ZrMoN (P31m, trigonal); r²SCAN; DOS near EF (about ±0.2 eV) 0.346 states/eV per atom
BeCu2GeTe4 (I-4); PET-OMat-S (machine-learned potential); Voigt–Reuss–Hill shear modulus 25.27 GPa; Young's modulus (Voigt–Reuss–Hill average) 65.09 GPa; elastic modulus C11 73.36 GPa; elastic modulus C12 40.05 GPa; elastic modulus C13 40.43 GPa; elastic modulus C33 72.05 GPa
MgHg3Se2Te2 (Cmm2); vdW-DF3-opt1; enthalpy of formation -0.33 eV/atom
In4Al2NSbAs4 (Pm, monoclinic); LDA; average volume per atom 24.3 A^3/atom
ZnAlNO (Pca21, orthorhombic); PBEsol+D3; effective mass of electrons 0.28 m0
Sc2SbTe (P4/mmm, tetragonal); LDA; lowest ω_opt(Γ) (< 0 if imaginary) 57.23 cm-1
Mg2HfS3O (Cm); PBEsol; calculated smallest direct gap 2.264 eV
Pd4ZnCuAl2 (Cmmm, orthorhombic); r²SCAN (remark: without LO-TO splitting); highest-frequency Γ mode without LO–TO splitting 292 cm-1
BiGaSe3 (R3m, rhombohedral); r2SCANh; calculated smallest direct gap 1.236 eV
In3AsSb2 (P3m1, trigonal); HSE06; DOS near EF (about ±0.2 eV) 0.019 states/eV per atom
TiNiGe (Pnma, orthorhombic); r²SCAN; distance from germanium to the furthest atom in its first coordination sphere 2.677 Å
Ga2SSe2 (Imm2, orthorhombic), +2% biaxial strain in (001), no Poisson relaxation; LDA; E(ε) − E(0) 5.256 meV per atom; average in-plane stress (tensile positive) 1.883 GPa
Ba3Sc2Cu2O5S2 (I4/mmm); SevenNet-0 (machine-learned potential); average volume per atom 17.1 A^3/atom
AuCuSb (F-43m, cubic); r²SCAN; average volume per atom 20.5 A^3/atom
VW2 (I4/mmm, tetragonal), +4.5% shear, axes [001] and [110]; r²SCAN; mean nearest-neighbour distance 2.617 Å; shortest V–neighbor distance in the first coordination shell 2.617 Å; distance from vanadium to the furthest atom in its first coordination sphere 2.735 Å
WRu2Ni (P4/mmm); HSE06; average volume per atom 13.1 A^3/atom
CoPdP (P4/nmm, tetragonal); N12; average volume per atom 12.0 A^3/atom
In2AlP2As (Cm, monoclinic), under 1.5 GPa; LAK; calculated smallest direct gap 1.910 eV
Li6AgAuO2 (P-6m2, hexagonal); PBEsol; enthalpy of formation -0.98 eV/atom
HfNb2VN4 (P3m1, trigonal); r²SCAN; ρph(300 K) in the ab plane 27.59 uOhm cm; c-axis electron-phonon resistivity at room temperature 286.7 uOhm cm; total EPC strength λ 0.269; electronic mean free path ℓ at room temperature 8.183 nm
CuAl3As2Se2 (P-4m2); PBEsol (remark: doubtful); ⟨ε∞⟩ 9.093; n_avg (long-wavelength limit, mean over directions) 3.015
Mg2SSe (R-3m, rhombohedral), ε_biax = -0.5% in the (0001) plane; optB88-vdW; E(ε) − E(0) 0.426 meV per atom; average in-plane stress (tensile positive) -0.716 GPa
AgSn2Bi3 (Cc); PBEsol; enthalpy of formation 0.17 eV/atom
In4Al3P6Sb (Cm, monoclinic), +3% shear, axes [001] and [010]; LMBJ; calculated smallest direct gap 1.745 eV